Compound  Space group  Case  Theory  Result
SrNiCu2  R-3m  -  PBEsol  wavenumber of the lowest-lying optical phonon at the Brillouin zone centre (negative if imaginary) 69.61 cm^-1
LaGa2Si2  P-3m1  As substituting for Si, 1 in 18  PBEsol  N(E) within ~0.4 eV of EF 0.396 states/eV per atom